Formula; Method; Remark; Formation energy when neutral (Mo-rich, with N from N2 gas and O from O2 gas) [eV]; Formation energy when neutral (S-rich, with N from N2 gas and O from O2 gas) [eV]
NO on S's site in free-standing monolayer 2H-MoS2; r2SCAN+rVV10; "the same atoms are lower as another defect; a lower bound, as the guest's own compounds aren't counted; not checked against measurements"; -0.12; 1.27